First-principles data

1. Ni5Si2(010) surface (Cccm), 11.0 Å slab: HSE03 (remark: doubtful: it includes the strain energy of another functional's geometry) surface energy per unit area 2.10 J/m²
2. L12 Tl3Yb(111) surface, 8.2 Å slab: HSE06 (remark: doubtful: it includes the strain energy of another functional's geometry) surface energy per unit area 0.47 J/m²
3. Sn2Zn2Eu (P4/nmm): HSE06 near-Fermi-level density of states (DOS, window half-width ≈ 0.2 eV) 0.154 states/eV per atom, degree of spin polarisation around EF 6.19 %, largest single-site spin moment (m_max) 7.000 μ_B
4. Ni2Fe2Mn (R-3m), Cu_Fe defect, 1/14 substitution: r2SCAN+rVV10 near-Fermi-level density of states (DOS, window half-width ≈ 0.4 eV) 0.714 states/eV per atom, degree of spin polarisation around EF -57.60 %, M_tot per cell 73.72 μ_B, largest single-site spin moment (m_max) 3.668 μ_B
5. ordered MgSe0.5Te0.5(110) surface (P4/mmm), 17.1 Å slab: HSEsol (remark: doubtful: it includes the strain energy of another functional's geometry) surface energy per unit area 0.25 J/m²
6. CuMo (P4/mmm), vanadium replacing Mo, 1/16 substitution: HSE06 near-Fermi-level density of states (DOS, window half-width ≈ 0.4 eV) 0.548 states/eV per atom
7. Mg2Pb2Se3Te (P1), (010) surface, 4.2 Å film: HISS+SOC ionization energy 5.78 eV
8. W3ReS2Se6 (Pm), Ta substituting for W (site 2 of 3), 1 in 6: EV93 near-Fermi-level density of states (DOS, window half-width ≈ 0.4 eV) 0.287 states/eV per atom
9. SnGaMg14 (Amm2), V_Mg^0 defect (site 6 of 7), supercell of 32 atoms: LDA near-Fermi-level density of states (DOS, window half-width ≈ 0.4 eV) 0.347 states/eV per atom
10. Y8CuTe4Se3 (R-3m), neutral Te vacancy (site 2 of 2), 32-atom cell: r2SCAN avg. 1NN radial relaxation around the defect (+ outward, − inward) -0.101 angstrom, largest host-atom relaxation distance 0.127 angstrom
11. AlPdY(001) surface (Pnma), 11.5 Å slab: HSE06 workfunction 3.24 eV
12. 1T-palladium diselenide, Pt_Pd defect, 1/9 substitution: r2SCAN+rVV10 near-Fermi-level density of states (DOS, window half-width ≈ 0.4 eV) 0.356 states/eV per atom
13. Tl4LiF5 (I4/m), S_F defect (2-fold site), 1/15 substitution: PBEsol ΔE_sub 4.96 eV
14. ScCuB (Cmcm): LDA near-Fermi-level density of states (DOS, window half-width ≈ 0.2 eV) 0.379 states/eV per atom
15. ordered Hf0.5Ti1.5C (P-3m1), V_C^0 defect (next to 2 Hf and 4 Ti), supercell of 36 atoms: HSE06 near-Fermi-level density of states (DOS, window half-width ≈ 0.4 eV) 0.557 states/eV per atom
16. SnPd6Ca2(0001) surface (P-3m1), 6.0 Å slab: TM near-Fermi-level density of states (DOS, window half-width ≈ 0.2 eV) 0.287 states/eV per atom
17. Ga3ZnRh4La2 (P-4m2), V_Ga^0 defect (4-fold site), supercell of 30 atoms: r2SCAN+rVV10+SOC (remark: doubtful: the cell's symmetry or starting geometry may have kept it from a lower structure) near-Fermi-level density of states (DOS, window half-width ≈ 0.4 eV) 0.461 states/eV per atom
18. ordered W0.75Mo0.25STe (Cm), two-dimensional (2D) nanosheet, thickness 1 layer: SOGGA ionization energy 5.03 eV
19. Ba3Sr2In4 (P-3m1), (10-11) surface, 4.6 Å film: HSE06 (remark: doubtful: it includes the strain energy of another functional's geometry) surface energy per unit area 0.45 J/m²
20. Mo2Ga2C (P63/mmc), Zn substituting for Mo, 1 in 16: HSE06 (remark: doubtful) ΔE_sub 1.60 eV
21. SnCu2Au2(100) surface (P4/mbm), 3.5 Å slab: LDA (remark: doubtful) workfunction 4.43 eV
22. SnCrO2 (R-3m), V_O^0 defect, supercell of 28 atoms: PBEsol near-Fermi-level density of states (DOS, window half-width ≈ 0.4 eV) 0.267 states/eV per atom, degree of spin polarisation around EF 42.65 %, M_tot per cell 20.13 μ_B, largest single-site spin moment (m_max) 2.514 μ_B
23. ordered Cd0.5Zn0.375Hg0.125Se0.5Te0.5 (Cm): Stillinger-Weber (force field) polycrystalline transverse sound velocity 1.839 km/s, θD from elastic constants 200.8 K
24. MgBaSiS4 (P2_1/m): HSE06 computed widest gap in the density of states around EF 3.550 eV, computed E_gap (HOMO-LUMO) 3.550 eV